DFT results

HSE06 on r2SCAN+rVV10 geometries run on La-doped monoclinic Hf0.75Zr0.25O2 (P21/c) with La on 12.5% of cation sites and charge-compensating vacancies on 3.12% of O sites, zero pressure, one Hf21Zr7La4O62 SQS (remark: not checked against measurements) finished: theoretical E_g (counting any defect levels) = 5.17 eV
r2SCAN+rVV10 run on HfO2:Ho (Pca2₁, 12.5% cation-site substitution, 3.12% of O sites vacant for charge balance), zero pressure, one Hf28Ho4O62 SQS (remark: not checked against measurements; 4f levels left out) finished: theoretical E_g (counting any defect levels) = 4.26 eV
HSE06 on r2SCAN+rVV10 geometries run on a bilayer of GaSe-type Ga2SSe (S-Ga-Ga-Se from the bottom) on GaS in AbbA BccB stacking, sites lettered from the bottom, anions in capitals, strained to a common lattice (remark: not checked against measurements) finished: theoretical E_g = 2.76 eV
HSE06 on r2SCAN+rVV10 geometries run on bilayer of BP on WSSe in AbA Ba stacking (sites lettered from the bottom, anions upper case, WSSe as S-W-Se from the bottom), stacking listed bottom to top, anions in uppercase, layers strained to a common in-plane lattice constant (remark: not checked against measurements) finished: theoretical E_g = 1.28 eV
DD-PBE0 on r2SCAN+rVV10 geometries run on Ruddlesden-Popper Sr5Ti4O13 with Sr-site Ba substitution (x = 4/2 per formula unit), putative ground state (lowest found), stress-free, Fmm2 (remark: not checked against measurements) finished: theoretical E_g = 3.30 eV
LDA run on ZB ZnO containing 8.33% cobalt (cation basis), zero pressure, one Zn44Co4O48 SQS (remark: the same calculation in HSE06 missed its lab check; an electronic state is unsure; a structure has almost no gap, so the k-mesh may be too coarse) finished: theoretical E_g (counting any defect levels) = 0.00 eV
DD-PBE0 on r2SCAN+rVV10 geometries run on (Na, Ta) co-substituted perovskite BaTiO3 (4 Na on Ba sites and 4 Ta on Ti sites per 8 formula units), one SQS cell, zero stress, Cc symmetry (remark: not checked against measurements) finished: theoretical E_g = 3.63 eV
HSE06 on r2SCAN+rVV10 geometries run on ZrO2:(Ba,W) in the polar Pca2₁ phase, on 6.25% and 6.25% of cation sites respectively, zero external stress, one special quasi-random Zr28Ba2W2O64 cell, domain-wall-free switching with interchange of the spacer and polar layers finished: theoretical E_g (at the transition state) = 4.05 eV
HSE06 run on ZrO2:Ba,Mo (3.12 and 3.12 cat%, respectively) in the monoclinic P21/c phase, zero pressure, one Zr30BaMoO64 SQS (remark: not checked against measurements) finished: theoretical E_g (counting any defect levels) = 3.12 eV
HSE06 run on Ho-doped monoclinic HfO2 (P21/c) with Ho on 6.25% of cation sites and charge-compensating vacancies on 1.56% of O sites, zero pressure, one Hf30Ho2O63 SQS (remark: not checked against measurements; 4f levels left out) finished: theoretical E_g (counting any defect levels) = 5.43 eV
PBEsol run on rutile-type TiO2 incorporating 3 B on the Ti sublattice and 1 B in the interstices per 12 formula units, stress-free P1 structure, lowest-energy arrangement identified (remark: not checked against measurements; the rutile cell is partly reconstructed; the rutile cell can't hold a distortion that may lower it) finished: theoretical E_g = 2.40 eV
HSE06 on r2SCAN+rVV10 geometries run on rutile-phase TiO2 doped substitutionally with 1 Sc in place of Ti and interstitially with 1 Li per 16 formula units, stress-free P1 structure, lowest-energy arrangement identified (remark: not checked against measurements; the rutile cell can't hold a distortion that may lower it) finished: theoretical E_g = 3.49 eV
HSE06 run on tetragonal P42/nmc HfO2 containing 12.5 La atoms per 100 cation sites and 3.12 compensating vacancies per 100 O sites (dopants successively filling adjacent cation sheets normal to the polar phase's [010] direction), fully relaxed Hf28La4O62 supercell (remark: not checked against measurements; the tetragonal cell is distorted, and is tetragonal only on average) finished: theoretical E_g (counting any defect levels) = 5.48 eV
r²SCAN run on tetragonal ZrO2:Al,Ta (P42/nmc, 6.25% Al and 6.25% Ta relative to all cations), in-plane cell vectors of the polar phase's (001) plane scaled by +2% biaxial strain, own orientation of lowest energy, one special quasi-random Zr28Al2Ta2O64 cell (remark: not checked against measurements; the tetragonal cell is distorted, and is tetragonal only on average) finished: theoretical E_g (counting any defect levels) = 4.36 eV
LDA run on parallel heterobilayer of CdCl2 on ZrSe2 with AbC BcA stacking, stacking listed bottom to top, anions in uppercase, layers strained to a common in-plane lattice constant (remark: not checked against measurements) finished: theoretical E_g = 0.28 eV
HSE06 on r2SCAN+rVV10 geometries run on wz-Al0.67Sc0.33N:Mg,Hf with 4.17% Mg and 4.17% Hf as percentages of all cation sites, zero external stress, single Al28Sc16Hf2Mg2N48 SQS cell, lowest-lying free (unconstrained) switching path found, 48-f.u. cell finished: theoretical E_g (at the transition state) = 2.56 eV